Simulation summary

AgAlGeSe$_4$ (space group No. 82), $\mathrm{Br_{Se}}$, 1 out of 20 by DFT-HSE06 => lattice constant a 5.904 Å, lattice constant c 10.53 Å, mean distance from the doped site to its 3 nearest neighbours 2.746 Å, change in volume per atom 2.035 %
Ca$_2$SrZn$_2$ (space group No. 139), $\mathrm{Ni_{Zn}}$, 25% Ni doping by DFT-r2SCAN => lattice constant a 4.892 Å, lattice constant c 12.66 Å, mean distance from the doped site to its nearest neighbour 2.402 Å, change in volume per atom -4.361 %
Pd$_4$W (space group No. 166) by DFT-r2SCAN => lattice constant a 2.774 Å, lattice constant c 33.88 Å
B1 OZn, $\mathrm{H_{O}}$, 1 out of 16 by DFT-r2SCAN => lattice constant a 4.296 Å, mean distance from the doped site to its 6 nearest neighbours 2.185 Å, change in volume per atom 1.379 %
HgRbSbSe$_3$ (space group No. 14), $\mathrm{Au_{Hg}}$, 1 out of 4 by DFT-r2SCAN => lattice constant a 8.023 Å, lattice constant b 11.29 Å, lattice constant c 8.940 Å, mean distance from the doped site to its 4 nearest neighbours 2.887 Å, change in volume per atom 0.068 %
CoMgRuV (space group No. 216) by DFT-r2SCAN => lattice constant a 5.911 Å
Rb2KTlBr4 (space group P2/m), Te substituting for Br (next to 2 K, 3 Rb and 1 Tl), 1 in 16 by DFT-r2SCAN => lattice constant a 8.313 Å, lattice constant b 4.827 Å, lattice constant c 8.307 Å, mean distance from the doped site to its 6 nearest neighbours 3.479 Å, change in volume per atom 0.805 %
Ba2CuO3 (space group Immm), N substituting for O (next to 2 Cu), 6.67% N by DFT-r2SCAN => lattice constant a 3.790 Å, lattice constant b 4.163 Å, lattice constant c 13.03 Å, mean distance from the doped site to its 2 nearest neighbours 1.983 Å, change in volume per atom 0.635 %
C$_4$MoNTi$_4$ (space group No. 166), $\mathrm{S_{N}}$, 1 out of 4 by DFT-r2SCAN => lattice constant a 3.073 Å, lattice constant c 37.73 Å, mean distance from the doped site to its 6 nearest neighbours 2.321 Å, change in volume per atom 2.670 %
GaIn$_8$Pt$_3$ (space group No. 221), $\mathrm{Co_{Pt}}$, 1 out of 6 by DFT-r2SCAN => lattice constant a 6.415 Å, mean distance from the doped site to its 8 nearest neighbours 2.666 Å, change in volume per atom -1.385 %
Co$_5$Fe$_3$ (space group No. 99), $\mathrm{Mn_{Fe}}$ (site 1 of 3), 1 out of 12 by DFT-r2SCAN => lattice constant a 2.820 Å, lattice constant c 11.39 Å, mean distance from the doped site to its 8 nearest neighbours 2.475 Å, change in volume per atom 0.346 %
C$_3$N$_4$Zr$_7$ (space group No. 8) by DFT-r2SCAN => lattice constant a 5.686 Å, lattice constant b 3.283 Å, lattice constant c 18.86 Å
Se$_2$Y$_3$ (space group No. 167) by DFT-PBEsol => lattice constant a 6.839 Å, lattice constant c 19.49 Å, density 5.358 g/cm³, mean distance to the nearest neighbour 2.766 Å, shortest distance between two atoms 2.766 Å
AgGa$_2$PtSr (space group No. 129) by DFT-r2SCAN => lattice constant a 4.498 Å, lattice constant c 10.26 Å, density 8.480 g/cm³, mean distance to the nearest neighbour 2.711 Å, shortest distance between two atoms 2.484 Å
2H-YCuO2 (space group P63/mmc), Bi substituting for Cu, 1 in 8 by DFT-r2SCAN => lattice constant a 3.521 Å, lattice constant c 11.63 Å, mean distance from the doped site to its 2 nearest neighbours 2.245 Å, change in volume per atom 2.009 %
Hf3Zr2C4N (space group R-3m), O substituting for N, 1 in 4 by DFT-r2SCAN => lattice constant a 3.290 Å, lattice constant c 40.16 Å, mean distance from the doped site to its 6 nearest neighbours 2.386 Å, change in volume per atom 0.057 %
Hf$_2$S$_8$TaZr (space group No. 8), $\mathrm{N_{S}}$ (site 6 of 8), 1 out of 16 by r²SCAN+D3(BJ) => lattice constant a 24.20 Å, lattice constant b 3.551 Å, lattice constant c 6.189 Å, mean distance from the doped site to its 3 nearest neighbours 2.060 Å, change in volume per atom -0.745 %
CdZn2O3 (space group I-4m2) by DFT-r2SCAN => lattice constant a 3.315 Å, lattice constant c 14.35 Å
AgInTe2 (space group I-42d), Pb substituting for In, 1 in 8 by DFT-r2SCAN (remark: doubtful: the k-mesh, or the interpolation on it, may be too coarse) => lattice constant a 6.568 Å, lattice constant c 12.83 Å
N$_2$Zr$_3$ (space group No. 12) by DFT-r2SCAN => lattice constant a 5.571 Å, lattice constant b 9.924 Å, lattice constant c 3.277 Å
Cd$_4$S$_3$Te (space group No. 6) by DFT-r2SCAN => lattice constant a 6.971 Å, lattice constant b 4.278 Å, lattice constant c 7.409 Å
Ca$_4$O$_6$Pd (space group No. 167), $\mathrm{S_{O}}$, 1 out of 24 by DFT-HSE06 => lattice constant a 9.405 Å, lattice constant c 11.29 Å, mean distance from the doped site to its nearest neighbour 2.270 Å, change in volume per atom 3.032 %
ScGeSb3Te7 (space group P3m1), Si substituting for Sb (site 3 of 3), 1 in 9 by r²SCAN+rVV10 => lattice constant a 4.206 Å, lattice constant c 24.02 Å, mean distance from the doped site to its 6 nearest neighbours 2.880 Å, change in volume per atom -1.725 %
AlBa$_3$O$_5$ (space group No. 140), $\mathrm{Cd_{Al}}$, 1 out of 8 by DFT-r2SCAN => lattice constant a 7.224 Å, lattice constant c 11.79 Å, mean distance from the doped site to its 4 nearest neighbours 2.054 Å, change in volume per atom 1.023 %
CuAuO2 (space group I4122), Cd substituting for Au, 1 in 8 by DFT-r2SCAN => lattice constant a 4.389 Å, lattice constant c 10.64 Å, mean distance from the doped site to its 4 nearest neighbours 2.208 Å, change in volume per atom 0.226 %
β-Co, $\mathrm{Sc_{Co}}$, 1 out of 27 by DFT-PBEsol => lattice constant a 3.495 Å, mean distance from the doped site to its 12 nearest neighbours 2.548 Å, change in volume per atom 2.413 %
SSeZr (space group No. 62) by DFT-HSE06 => lattice constant a 9.768 Å, lattice constant b 3.916 Å, lattice constant c 6.772 Å, density 5.186 g/cm³, mean distance to the nearest neighbour 2.637 Å, shortest distance between two atoms 2.635 Å
CdGa2SnO6 (space group C2/c), Sb substituting for Sn, 1 in 4 by DFT-r2SCAN => lattice constant a 10.79 Å, lattice constant b 9.248 Å, lattice constant c 6.006 Å, mean distance from the doped site to its 6 nearest neighbours 2.047 Å, change in volume per atom 0.771 %
CaO$_4$W (space group No. 15), vanadium substituting for W, 1 out of 4 by DFT-r2SCAN => lattice constant a 7.395 Å, lattice constant b 11.41 Å, lattice constant c 5.229 Å, mean distance from the doped site to its 4 nearest neighbours 1.727 Å, change in volume per atom -0.734 %
Al$_6$Cu$_2$NiPt (space group No. 8), $\mathrm{Ir_{Pt}}$, 1 out of 4 by DFT-r2SCAN => lattice constant a 12.23 Å, lattice constant b 4.138 Å, lattice constant c 7.173 Å, mean distance from the doped site to its 11 nearest neighbours 2.607 Å, change in volume per atom -0.132 %
AgInSnTe$_4$ (space group No. 82), $\mathrm{S_{Te}}$, 1 out of 20 by DFT-r2SCAN => lattice constant a 6.293 Å, lattice constant c 12.29 Å, mean distance from the doped site to its 3 nearest neighbours 2.528 Å, change in volume per atom -1.309 %
C$_2$S$_2$Ti$_3$Zr (space group No. 156) by DFT-PBEsol => lattice constant a 3.226 Å, lattice constant c 11.39 Å, density 5.225 g/cm³, mean distance to the nearest neighbour 2.254 Å, shortest distance between two atoms 2.147 Å